## Cl at the asymmetric 60° grain boundary (-9 3 4)/(-5 -1 20) in C11b MoSi2, lowest arrangement found, 3.32 solute atoms per nm²
DFT (PBEsol) results
remark: not checked against measurements; the solute changed the boundary's structure; counted from an added atom in the bulk, though it's lower there on a host's site; may not be converged with the cell's size; a lower structure may exist
segregation energy from an interstitial site in bulk MoSi2 (negative if bound) (mean per solute atom): -7.12 eV

## Cl₂/θ-TaN(0001) with a full monolayer of NH on the next-layer N positions, coverage 1.12 per nm², reacted: split into 2 × Cl (unbound), 1 Cl-Cl bond opened
rev-vdW-DF2 results
remark: not checked against measurements; an idealized termination; other products may be lower
reactive adsorption energy from the gas (negative if exothermic): -1.44 eV

## non-crystalline In–Ga–Zn oxide with [In]:[Ga]:[Zn] = 5:1:3, In atom (bonded to 5 O at 2.06 to 2.22 Å), defect-free, quenched sample 6
r²SCAN with semicore states results
remark: such values missed their lab check, which had only other elements; a learned potential made the glass
¹¹⁵In quadrupolar coupling constant C_Q: -187 MHz

## a-GaZnO (Ga:Zn = 2:1), O atom (neighbours Ga at 1.84 Å (which has 4 O), Ga at 1.94 Å (5 O), Zn at 2.03 Å (5 O), Zn at 2.15 Å (5 O)), defect-free, quenched sample 2, 1 eV broadening, energy scale calibrated to ZnO's measured peak
r²SCAN with half a core hole results
remark: such values missed their lab check; a learned potential made the glass
O K-edge onset energy (σ = 0.25 Mb): 532.80 eV
O K-edge XAS centroid (528–548 eV): 539.51 eV
O K-edge XAS peak position (1st of 3 peaks): 535.1 eV
energy position of oxygen K-edge XANES peak 2 of 3: 537.1 eV
energy of the 3rd of 3 absorption maxima at the oxygen K edge: 542.4 eV

## Ti2AlN (P63/mmc), Cd migration by the vacancy mechanism, on Al's site, paired with a vacancy of Al
RPBE on r²SCAN geometries results
remark: not checked against measurements; activation energies built on it missed their lab check
Em in the (001) plane: 0.69 eV
highest saddle-point energy for solute jumps, relative to the most stable solute–vacancy pair: 0.60 eV

## a 3-atom Sb cluster on bare RuO2(110), lowest form found, unreacted with the surface
RPBE results
remark: the same calculation in r2SCAN+rVV10 missed its lab check; the slab's magnetism may be an artefact
Eb/n relative to isolated adatoms (positive = attractive): 0.44 eV
detachment energy of one atom to an isolated adatom: 0.34 eV
Eb/n relative to isolated gas-phase atoms (positive = bound): 2.47 eV

## non-crystalline In–Ga–Zn oxide with [In]:[Ga]:[Zn] = 10:1:1, O atom (bonded to 3 In at 2.11 to 2.26 Å), defect-free, quenched sample 6
LAK on r²SCAN geometries results
remark: such values missed their lab check; a learned potential made the glass; the sign means little, as η is near 1
¹⁷O quadrupolar coupling constant C_Q: -1.98 MHz

## an N vacancy near the interface of SiO2 on the polar faces of Al0.25Ga0.75N, 3.9 Å into the Al0.25Ga0.75N from interface 1, the metal face, (0001), of Al0.25Ga0.75N against SiO2, at a site bonded to 2 Al + 2 Ga, Fermi level at the VBM of Al0.25Ga0.75N, against N2 molecules
HSE06 hybrid DFT results
remark: one site in one model; includes a wider rearrangement of the stack; not checked against measurements
formation energy, charge state +2: 1.01 eV
formation energy, charge state +1: 1.57 eV
formation energy, charge state 0: 4.82 eV

## amorphous In-Ga-Zn oxide (In:Ga:Zn = 4:1:1), In atom (bonded to 6 O; 3.95 Å from the defect) at an O vacancy (charge +2; the missing O was bonded to 2 In and 1 Ga; nearest metals In at 2.5 Å, Ga at 2.6 Å, In at 2.6 Å, In at 3.2 Å and In at 3.5 Å)
r2SCAN meta-GGA results
remark: not checked against measurements; a learned potential made the glass; without the cell's charged background, about 0.2 eV higher per unit of positive charge; with the core hole its sign may differ
In 1s binding energy shift in the initial-state approximation, relative to the In mean in the pristine film: 0.23 eV
defect-induced initial-state shift in the In 1s binding energy of the same atom: 0.05 eV

## dissociation of adsorbed N₂H₄ into adsorbed NH₂NH and H on PF₃-precovered Mo(110) (3.6 PF₃ per nm²), 1.12 nm² cell
RPBE//rev-vdW-DF2 results
remark: the barrier may be too high, as the path starts above the reactants' lowest state; any barrier to entering the layer is left out
saddle-point energy with respect to the gaseous reactant: -0.44 eV

## thermal ALD of Ir on Ir(111) from IrH(CO)4, then HI, then H2, doses: 10 Pa for 2 s then 100 Pa for 10 s then 100 Pa for 10 s, with 5 s purges
a mean-field microkinetic model on r²SCAN+rVV10//rev-vdW-DF2 (worse than guessing on published processes) results
remark: this model missed its lab check; the model has no sink for the precursor's carbon, so any that stays limits growth; unlimited, CVD-like growth from an endless supply of gas
net Ir gain per ALD cycle at a substrate temperature of 200 °C: 310 atoms/nm²

## fluorinated monoclinic HfO2(-111), with 18.3 F per nm², surface Hf atom (bonded to 3 O and 4 F, and to O of the adsorbate; 2.1 Å below the adsorbate-free surface's top heavy atom) beside intact adsorbed acetone, coverage 0.76 per nm²
HSE06 ΔSCF on r²SCAN+rVV10 geometries results
remark: its lab check passed, but had no case like this; the surface is metastable, as it has a lower form; its calibration, in a metal, may not carry over; a bond of the surface opens; less sure for a transition metal in a compound
EB(Hf 4f7/2) (adsorbate-free surface E_vac = 0, calibrated to one experimental line): 24.93 eV

## α-quartz SiO₂(101̄0) surface with vicinal silanols at 7.6 per square nanometre, Cl atom (bonded to Al; accepting an H bond from O) of intact adsorbed AlMe2Cl, coverage 0.76 per nm²
HSE06 ΔSCF on r²SCAN+rVV10 geometries results
remark: its lab check passed, but had no case like this
EB(Cl 2p3/2) (adsorbate-free surface E_vac = 0, calibrated to one experimental line): 204.37 eV

## bare Co(0001), surface Co atom (bonded to 9 Co, and to Si of the adsorbate; level with the adsorbate-free surface's top heavy atom) beside reacted SiI4 (split into Si (on Co) and 4 × I (on Co)), coverage 1.19 per nm²
RPBE ΔSCF on r²SCAN+rVV10 geometries results
remark: its lab check passed, but had no case like this; other products may be lower; about the mean of a spin-split line
Co 2p3/2 relative binding energy (substrate line set to zero): -0.11 eV

## Rh-for-W substitution in amorphous WN, mean over sites
PBEsol on r²SCAN geometries results
remark: not checked against measurements; a learned potential made the glass; some hops end in hardly any well; some hops differ from the host atom's; only 2 sites gave a value; sites were chosen for an easy hop of the host's atom
ΔQ relative to W self-diffusion (ΔEm − Eb, vacancy mechanism, Eb > 0 for attraction): -0.55 eV

## non-crystalline In–Ga–Zn oxide with [In]:[Ga]:[Zn] = 1:1:4, O atom (bonded to 1 In and 3 Zn; 3.39 Å from the defect) at an O vacancy (charge +2; the missing O was bonded to 4 Zn; nearest metals Zn at 1.9 Å, Zn at 2.0 Å, Zn at 2.2 Å, Zn at 2.5 Å and Zn at 3.4 Å)
r2SCAN meta-GGA results
remark: such values missed their lab check; a learned potential made the glass; includes a lasting rearrangement of the glass
¹⁷O quadrupolar coupling constant C_Q: -1.79 MHz
asymmetry parameter η of the electric field gradient tensor: 0.18

## antipolar orthorhombic (Pbca) ZrO2 with La on 6.25% of the cation sites and Nb on 6.25% of the cation sites, clamped to the polar phase's (001) plane at +2% biaxial strain, in its own lowest orientation, one quasi-random Zr28La2Nb2O64 cell
r²SCAN+rVV10 results
remark: not checked against measurements
shortest pseudocubic lattice parameter: 4.981 Å
middle pseudocubic lattice parameter: 5.199 Å
length of the longest pseudocubic cell edge: 5.399 Å

## aluminium nitride (AlN), defect pair of a zinc-for-aluminum substitution and a hafnium-for-aluminum substitution, charge +1, spin 1/2, about Cs symmetry
r²SCAN on HSE06 geometries results
total aluminum spin population: 0.00 electrons
total hafnium spin population: 0.00 electrons
total nitrogen spin population: 0.94 electrons
total zinc spin population: 0.06 electrons

## Ti migration in bulk Cu
RPBE results
remark: the same calculation in r2SCAN missed its lab check
energy of substitutional Ti relative to the lowest-energy Ti configuration there: 0.00 eV
energy of the Ti–vacancy pair on the Cu lattice sites above the Ti ground-state configuration there: 0.98 eV

## hydrogenated amorphous silicon carbon nitride (SiCN:H) with 21 at.% H (model composition Si₄₆N₃₂C₂₆H₂₈), one Ne atom, at one cell's bottleneck, in a ring of 10 Si, 7 C and 3 N atoms, centred 1.83 Å from the nearest atom of the undisturbed glass, closest contact Ne to H 1.97 Å
rev-vdW-DF2 on r²SCAN+rVV10 geometries results
remark: not checked against measurements; the glass is a bond-switching model
permeation energy barrier ΔE_perm (top of the easiest pathway through the glass, with the free gas as zero): 0.35 eV
activation energy for diffusion, from the most stable site to the top of the easiest path through the glass: 0.45 eV

## 4H-carborundum, defect pair of an oxygen interstitial and an aluminum-for-silicon substitution, in its lowest form at each charge
HSE06 hybrid DFT results
remark: not checked against measurements
lowest principal value of the elastic dipole tensor for q = -1, EF = E_VBM (positive = expansive): 10.5 eV
intermediate principal value of the elastic dipole tensor (positive = expansive) for charge state -1, Fermi level at the VBM: 11.8 eV
maximum eigenvalue of the elastic dipole tensor Pij for q = -1 and EF = E_VBM (positive = expansive): 37.5 eV

## β-gallia, rhenium-for-gallium substitution, charge +2, spin 1, on the Ga site with 6 O at a mean 2.00 Å, about C1 symmetry
HSE06 hybrid DFT results
total gallium spin population: 0.06 electrons
total oxygen spin population: 0.43 electrons
total rhenium spin population: 1.51 electrons

## bilayer of PtSSe (Se-Pt-S from the bottom) on PtSSe (S-Pt-Se from the bottom) sliding from AbC AbC to AbC BcA stacking, sites lettered from the bottom, anions in capitals
optB86b-vdW results
remark: not checked against measurements; sensitive to the choice of valence shells
interlayer binding energy in AbC AbC stacking: 22.57 meV Å⁻²
Eb for sliding from AbC AbC stacking: 28.96 meV per unit cell
sliding barrier per area out of AbC AbC stacking: 2.545 meV Å⁻²
energy barrier for sliding out of AbC BcA stacking: 12.63 meV per unit cell
ideal interlayer shear strength for sliding from AbC AbC stacking: 625 MPa

## gas-phase protolysis WH2Cp2 + CH3CH2OH → WH2(CH3CH2O)Cp + CpH
ωB97M-V//ωB97X-D3(BJ) results
remark: this method missed its lab check on transition metals' reaction enthalpies
heat of reaction ΔH at 298 K: 122.1 kJ mol⁻¹
molar Gibbs energy change on reaction at 100 °C and a pressure of 1 bar: 108.1 kJ mol⁻¹
molar Gibbs energy change on reaction at 200 °C and a pressure of 1 bar: 105.1 kJ mol⁻¹
molar Gibbs energy change on reaction at 300 °C and a pressure of 1 bar: 102.2 kJ mol⁻¹
molar Gibbs energy change on reaction at 400 °C and a pressure of 1 bar: 99.4 kJ mol⁻¹